First-principles data

At the GGA-PBE level, In5AlAs6 [No. 71] shows an enthalpy of formation of 0.1 eV/atom.